At the r2SCAN+DMFT at 600 K with J = 0.2 eV and a fixed double counting level, tetragonal FeNi$_8$ (I4/mmm, tetragonal) (j: 0.2, double counting: fixed, bands: r2scan, kelvin: 600) shows a resistivity change with the assumed scattering rate scaled by 0.1 of 49 %.
At the r2SCAN+DMFT at 600 K with a fixed double counting level, rhombohedral Th$_2$Mn$_6$NiPtP$_{24}$ (R$\bar{3}$, rhombohedral) (double counting: fixed, bands: r2scan, kelvin: 600) shows a resistivity change with the assumed scattering rate scaled by 0.1 of 54 %.
At the r2SCAN+DMFT at 600 K with a fixed double counting level, FePd6 (C2/m) shows a resistivity change with the assumed scattering rate scaled by 0.1 of 47 %.
According to r2SCAN+DMFT at 600 K with a fixed double counting, monoclinic MnFe$_3$Ga (P2$_1$/m, monoclinic) has a resistivity change with the assumed scattering rate scaled by 0.1 of 1 %, a S²σ (paramagnetic, DMFT, T = 600 K) of 0.1 μW/(cm K²) and a paramagnetic DMFT electronic thermal conductivity at 600 K of 10.1 W m-1 K-1.
At the r2SCAN+DMFT at 600 K with a fixed double counting level, Ho3MnNi4Sb4 (P-43m) (double counting: fixed, bands: r2scan, kelvin: 600) shows a resistivity change with the assumed scattering rate scaled by 0.1 of 31 %, a S²σ (paramagnetic, DMFT, T = 600 K) of 0.0 μW/(cm K²) and a paramagnetic DMFT electronic thermal conductivity at 600 K of 5.6 W m-1 K-1.
At the PBEsol+DMFT at 600 K with a fixed double counting level, tetragonal FeIn (P4/mmm, tetragonal) (double counting: fixed, bands: pbesol, kelvin: 600) shows a resistivity change with the assumed scattering rate scaled by 0.1 of 2 %, a S²σ (paramagnetic, DMFT, T = 600 K) of 0.2 μW/(cm K²) and a paramagnetic DMFT electronic thermal conductivity at 600 K of 7.7 W m-1 K-1.
According to r2SCAN+DMFT at 600 K, tetragonal CuNi$_6$O$_{12}$ (I4$_1$/amd, tetragonal) (double counting: following, bands: r2scan, kelvin: 600) has a resistivity change with the assumed scattering rate scaled by 0.1 of 8 % and a paramagnetic DMFT electronic thermal conductivity at 600 K of 0.8 W m-1 K-1.
At the r2SCAN+DMFT at 600 K with a fixed double counting level, rhombohedral Mn$_5$Fe$_2$H$_{13}$ (R3m, rhombohedral) (double counting: fixed, bands: r2scan, kelvin: 600) shows a resistivity change with the assumed scattering rate scaled by 0.1 of 0.00 %, a S²σ (paramagnetic, DMFT, T = 600 K) of 14.0 μW/(cm K²) and a paramagnetic DMFT electronic thermal conductivity at 600 K of 1.3 W m-1 K-1.